Computed values

We ran PW91 on tetragonal Hg1 N1 Sr1 [No. 131] and found that its mean density of states in a window of roughly ±0.2 eV centred on EF is 0.304 states/eV per atom.
We ran DFT (PBE) on hexagonal C1 N1 Nb1 Ta1 [No. 186] (biaxial ε∥ = +1.6%, (0001) plane) and found that its mean density of states in a window of roughly ±0.2 eV centred on EF is 0.302 states/eV per atom.
When orthorhombic S3 W1 [No. 74] is calculated with GFN1-xTB (tight binding), the mean density of states in a window of roughly ±0.2 eV centred on EF is 0.466 states/eV per atom.
When η-AuSn4 [No. 68] (at the lattice parameters of CuSn4) is calculated with DFT (PBE), the mean density of states in a window of roughly ±0.2 eV centred on EF is 0.435 states/eV per atom.
When WMoN2 [Pnnm] (+1.6% biaxial strain in the (001) plane, other dimensions held) is calculated with DFT (PBE), the mean density of states in a window of roughly ±0.2 eV centred on EF is 0.474 states/eV per atom and the ⟨σ∥⟩ (tension positive) is 13.32 GPa.
We ran DFT (PBEsol) on V6BC3 [Amm2] and found that its mean density of states in a window of roughly ±0.2 eV centred on EF is 0.505 states/eV per atom.
We ran DFT (PBEsol) on FeCoB2 [P21/m] and found that its mean density of states in a window of roughly ±0.2 eV centred on EF is 0.653 states/eV per atom, its spin polarisation of the electronic states near the Fermi level is -68.07 % and its maximum spin magnetic moment on a single atom is 1.069 μB.
We ran DFT (PBEsol) on orthorhombic Co3 Ru3 Ta2 [No. 47] and found that its mean density of states in a window of roughly ±0.2 eV centred on EF is 1.104 states/eV per atom.
We ran SCAN on hexagonal S4 V1 W1 [No. 187] (biaxial ε∥ = -1%, (0001) plane) and found that its mean density of states in a window of roughly ±0.2 eV centred on EF is 0.133 states/eV per atom, its spin polarisation of the electronic states near the Fermi level is -53.70 % and its maximum spin magnetic moment on a single atom is 0.952 μB.
We ran PBEsol+SOC on 2H-Ag and found that its mean density of states in a window of roughly ±0.2 eV centred on EF is 0.289 states/eV per atom and its average band velocity magnitude at EF is 13.17 10⁵ m/s.
When face-centered cubic Pd (at a pressure of 3 GPa) is calculated with DFT (PBEsol), the mean density of states in a window of roughly ±0.2 eV centred on EF is 2.106 states/eV per atom and the average band velocity magnitude at EF is 3.026 10⁵ m/s.
When hexagonal Cr1 Nb1 Se4 [No. 187] is calculated with DFT-LDA (remark: doubtful), the mean density of states in a window of roughly ±0.2 eV centred on EF is 0.492 states/eV per atom.